Computed values

NiHfAs$_2$(100) slab [P4/nmm, no. 129], 3.8 Å film
functional: DFT (LDA)
surface energy: 1.35 J/m^2

ordered ZnS$_{0.6}$Se$_{0.4}$ [Immm, no. 71]
functional: MS-B86bl
remark: doubtful: it includes the strain energy of another functional's geometry
formation energy per atom: -0.34 eV/atom

Co$_5$Ge [Cmmm, no. 65]
functional: SOGGA
near-Fermi-level density of states (DOS, window half-width ≈ 0.4 eV): 1.291 states/eV per atom
spin polarization P close to the Fermi level: -57.02 %
max. atomic spin moment m$_s$: 1.467 Bohr magnetons

Sc$_3$Co$_2$Al$_4$ [P-6, no. 174], neutral cobalt on the aluminum site (11-fold site), 27-atom cell
functional: DFT-r2SCAN
near-Fermi-level density of states (DOS, window half-width ≈ 0.4 eV): 0.628 states/eV per atom
spin polarization P close to the Fermi level: -12.63 %
net magnetic moment of the simulation cell (spin only): 2.689 Bohr magnetons
max. atomic spin moment m$_s$: 1.287 Bohr magnetons

TaNbN2 [P3m1]
functional: MACE-MPA-0 (machine-learned potential)
compression modulus: 342 GPa

Ba$_5$Al$_5$P [P-6m2, no. 187], substitutional yttrium on the barium site (9-fold site), 1 in 15
functional: BEEF-vdW
remark: doubtful: it includes the strain energy of another functional's geometry
substitution energy: 0.50 eV

CoPTe [P2$_1$/c, no. 14]
functional: DFT-PBEsol
compression modulus: 135 GPa

YAuSi [P6$_3$mc, no. 186], substitutional lanthanum on the yttrium site, 1 in 8
functional: PET-OMat-S (machine-learned potential)
substitution energy: 0.13 eV

tristrontium silicate [P4/ncc, no. 130], substitutional germanium on the oxygen site (4-fold site), 1 in 20
functional: vdW-DF-cx
theoretical maximum gap around the Fermi energy: 1.543 eV
theoretical gap between the highest occupied and lowest unoccupied levels: 1.543 eV

NbCo$_4$Ag [F-43m, no. 216]
functional: DFT-PBEsol
near-Fermi-level density of states (DOS, window half-width ≈ 0.4 eV): 1.292 states/eV per atom
spin polarization P close to the Fermi level: -48.44 %
max. atomic spin moment m$_s$: 0.887 Bohr magnetons

Rh$_7$Ga [Fm-3m, no. 225], neutral vacancy on the rhodium sublattice (next to 12 Rh), 32-atom cell
functional: DFT-r2SCAN
mean outward relaxation of the nearest neighbours around the defect: -0.007 Å
maximum displacement of a host atom from its unrelaxed position: 0.008 Å

Zr$_5$C$_4$N(010) slab [Immm, no. 71], 7.0 Å film
functional: DFT-PBEsol
surface energy: 1.79 J/m^2

ordered Sc$_{0.75}$In$_{0.25}$N [C2/c, no. 15]
functional: PET-MAD-S 1.6 (machine-learned potential)
mean atomic volume: 11.7 Å^3/atom

Au$_3$Cu(11-20) slab [R-3m, no. 166], 4.3 Å film
functional: DFT-HSE06
remark: doubtful
electron work function: 4.98 eV

GaSnTe [R-3m]
functional: rVV10
mean atomic volume: 33.8 Å^3/atom

Ta$_3$S$_4$(0001) slab [P6$_3$/m, no. 176], 8.3 Å film
functional: DFT-PBEsol
surface energy: 1.27 J/m^2

Pt3SSe3Te2 [Cm], Bi substituting for Te (site 2 of 2), 1 in 12
functional: HSE06+D3(BJ)
substitution energy: 0.09 eV

Fr2ThAt6 [Fm-3m], I substituting for At, 1 in 24
functional: DFT-HSE06
substitution energy: 0.12 eV

MgPt$_3$O$_6$ [Cmmm, no. 65], substitutional lithium on the magnesium site, 1 in 4
functional: DFT-r2SCAN
substitution energy: 2.34 eV

Sc$_3$Pt$_2$Zn$_9$ [C2/m, no. 12]
functional: DFT-r2SCAN
lattice parameter along the a axis: 13.28 Å
unit-cell edge length b: 8.527 Å
c-axis lattice parameter: 4.172 Å

ordered Ga$_{0.4}$Al$_{0.6}$P$_{0.8}$As$_{0.2}$(010) slab [Imm2, no. 44], 7.8 Å film
functional: DFT-HSE06
CBM depth below vacuum: 4.03 eV

Ni5In3Sn2 [Cmcm], (110) surface, 7.9 Å film
functional: DFT-HSE06
electron work function: 4.32 eV

RhPdZnGa(110) slab [P4mm, no. 99], 6.4 Å film
functional: DFT-PBEsol
electron work function: 4.80 eV

In$_2$Sn$_7$ [P-31m, no. 162]
functional: DFT-PBEsol
wavenumber of the lowest-lying optical phonon at the Brillouin zone centre (negative if imaginary): 17.66 1/cm